1. orthorhombic Nb₆MoRu [Pmmm, orthorhombic]: DFT (r2SCAN) near-Fermi-level density of states (DOS, window half-width ≈ 0.4 eV) 0.713 states/eV per atom, ΔE vs. I4/mmm order 0.899 meV/atom
2. tetragonal YSc₂Pd₃ [P4/mmm, tetragonal]: PET-OMat-S (machine-learned potential) atomic volume 19 Å^3/atom
3. NbRhCo4 [F-43m], spins tetrahedral: AM05 net magnetic moment μ 0.0 μB/atom
4. tetragonal PdNiGe₂ [P4mm, tetragonal]: DFT (r2SCAN) mass density 8.935 g cm⁻³, mean NN distance 2.433 Å, a 3.403 Å, c 4.981 Å, average distance from the Ge site to its 10 nearest neighbors 2.684 Å
5. orthorhombic TiRu₆Si₅ [Cmmm, orthorhombic]: OFR2 (remark: doubtful: it includes the strain energy of another functional's geometry) enthalpy of formation -0.7 eV/atom
6. Ag2CuIn [P3m1], at 8 GPa: DFT (PBEsol) (remark: doubtful) near-Fermi-level density of states (DOS, window half-width ≈ 0.2 eV) 0.257 states/eV per atom, ⟨vF⟩ 10.77 10⁵ m/s
7. trigonal TaMo₂Se₂Te₄ [P3m1, trigonal]: BEEF-vdW near-Fermi-level density of states (DOS, window half-width ≈ 0.2 eV) 0.497 states/eV per atom
8. Mo2WTe6 [C2/m]: DFT (LDA) near-Fermi-level density of states (DOS, window half-width ≈ 0.2 eV) 0.609 states/eV per atom
9. rhombohedral Te [R3̄, rhombohedral], at p = 1 GPa: hybrid DFT (HSE06) a 12.21 Å, c 4.782 Å, mass density 6.179 g cm⁻³, mean NN distance 2.800 Å, minimum distance from Te to its nearest neighbors 2.800 Å, longest Te–X distance (X = first-shell neighbor) 3.493 Å [measured: Te (hexagonal-rhombohedral, metallic, P3121) at ambient pressure: density 6.24 g/cm³]
10. monoclinic NaInAs [C2/m, monoclinic]: DFT (PBEsol) atomic volume 25 Å^3/atom
11. Nb6AlSb [Pm-3]: DFT (PBEsol) near-Fermi-level density of states (DOS, window half-width ≈ 0.2 eV) 1.370 states/eV per atom
12. tetragonal Rb₂MgCl₂Br₂ [I4/mmm, tetragonal]: DFT (LDA) effective mass of electrons 0.35 mₑ